formula; symmetry; case; functional; remark; surface energy [J/m2]
La4SbSe2S(110); Imma; thickness t = 15.2 Å; GGA-PBEsol; -; 0.56
Rb2PdF3Br(110); Amm2; thickness t = 9.0 Å; r2SCAN+rVV10; doubtful: it includes the strain energy of another functional's geometry; 0.36
Fr3As(0001); P63/mmc; thickness t = 22.7 Å; HSE; doubtful: it includes the strain energy of another functional's geometry; 0.13
ZrPd2Sb(10-10); P63/mmc; thickness t = 3.8 Å; BEEF-vdW; doubtful: it includes the strain energy of another functional's geometry; 1.42
ordered Sr0.25Ca0.75Cu(11-20); P3m1; thickness t = 10.4 Å; GGA-PBEsol; -; 0.81
VPt3(0001); P63/mmc; thickness t = 4.5 Å; GGA-PBEsol; -; 1.91
VFeGa(110); I4mm; thickness t = 14.1 Å; r²SCAN; -; 1.93
Hf4MoGe3(101); I4/mcm; thickness t = 11.7 Å; HSE; doubtful: it includes the strain energy of another functional's geometry; 1.97
Ag3ZnIn8; Pm-3m; (111) surface, 11.3 Å film; r²SCAN; -; 0.59
NbCrN(110); P4/nmm; thickness t = 8.5 Å; HSE; doubtful: it includes the strain energy of another functional's geometry; 2.28
BaCu2Sb2; P4/nmm; (100) surface, 9.3 Å film; PET-MAD-S 1.6 (machine-learned potential); -; 0.66
RuPt; P4/mmm; (110) surface, 11.4 Å film; r2SCAN+rVV10; doubtful: it includes the strain energy of another functional's geometry; 3.00
SrY4Rh5; P4/mmm; (110) surface, 7.2 Å film; GGA-PBEsol; -; 1.34
Pd6CuGa5(001); P2/m; thickness t = 18.4 Å; r²SCAN; -; 1.00
ZnTa2O6; P42/mnm; (001) surface, 9.2 Å film; HSE; -; 1.80
Ag2CuSnTe4(100); I-42m; thickness t = 9.2 Å; DFT-LDA; doubtful: it includes the strain energy of another functional's geometry; 0.61